Calculated properties

* orthorhombic MgO3V [Cmcm]: LDA+U computed band gap 2.25 eV
* BaMg, (101) slab, ~12 Å thick, outermost Ba replaced by Ca: DFT-HSE06 computed band gap 0.00 eV
* Ti3Sn [Cmcm], (010) surface, 15.6 Å film: rev-vdW-DF2 computed band gap 0.00 eV
* rhombohedral ordered Hg0.4Zn0.6Se0.8Te0.2 [R3m], (010) facet, 4.2 Å thick: rev-vdW-DF2 computed band gap 1.61 eV
* monoclinic CuLa2Si2 [C2/m], (010) facet, 4.2 Å thick: HISS computed band gap 0.00 eV
* monoclinic Nb3Ti7 [C2/m], (110) facet, 13.0 Å thick: DFT-HSE06 computed band gap 0.00 eV [experiment: bulk Nb3Ti7 (phase not stated): band gap = 0 eV (a metal, no gap)]
* hexagonal LaSi3Ta [P6_3/mmc], (11-20) facet, 6.2 Å thick: DFT-r2SCAN computed band gap 0.00 eV
* B2Fe4Nb, (100) slab, thickness ≈ 8 Å, indices referred to the ordered cell, Ru substituted for the outermost Fe: DFT-HSE06 computed band gap 0.00 eV
* orthorhombic AlCrSe3 [Cmc2_1]: PBEsol+DMFT computed band gap 1.09 eV
* Au3In, (001) film, about 10 Å thick, with Sn for the outermost In: DFT-HSE06 computed band gap 0.00 eV
* tetragonal HfNTa [P4/nmm], (100) facet, 6.5 Å thick: DFT-r2SCAN computed band gap 0.00 eV
* LiScIrSb [F-43m], (110) surface, 9.0 Å film: DFT-r2SCAN computed band gap 0.00 eV